We ran AM05 on Ge4S3Se (P4/mmm) and found that its calculated electronic band gap is 0.0 eV.
We ran DFT-r2SCAN on RbCsTe (P4/nmm) and found that its calculated electronic band gap is 2.2 eV.
When RhFe2Ta (I4/mmm) is calculated with DFT-r2SCAN, the calculated electronic band gap is 0.0 eV.
When Hf2CN (P63/mmc) is calculated with DFT-r2SCAN, the calculated electronic band gap is 0.0 eV.
We ran HISS on ScZn5 (F-43m) and found that its calculated electronic band gap is 0.0 eV.
When Zn2Cd2CaTe5 (R3m) is calculated with GW (G₀W₀@r²SCAN), the calculated electronic band gap is 1.8 eV.
When W2VC2 (Immm) is calculated with HSE12s+SOC, the calculated electronic band gap is 0.0 eV.
We ran MS1 on β-silicon nitride (uniaxially strained by -1.5% along [11-20]) and found that its calculated electronic band gap is 4.9 eV. Experimentally, unstrained Si3N4 (amorphous) has a band gap of 5.0 eV (298 K).
When Hf4SnO9 (C2) is calculated with DD-RSH-CAM, the calculated electronic band gap is 5.7 eV.
We ran PBEsol+DMFT on Ir9FeCr2 (P-3m1) and found that its calculated electronic band gap is 0.0 eV.
When RuMoHf2 (P4/mmm) is calculated with HSEsol, the calculated electronic band gap is 0.0 eV.
We ran DFT-HSE06 on ZnBeTe2 (P-4m2) and found that its calculated electronic band gap is 2.6 eV.
We ran DFT (LDA) on TiScP2 (I41/amd) and found that its calculated electronic band gap is 0.0 eV.
We ran HISS on Al3Rh2Ti (P4/mmm) and found that its calculated electronic band gap is 0.0 eV.
When V3TiCN3 (Pm-3m) is calculated with DFT-HSE06, the calculated electronic band gap is 0.0 eV.
We ran SCAN on InIr2Y2 (Immm) (-3% isotropic strain within the (100) plane) and found that its calculated electronic band gap is 0.0 eV.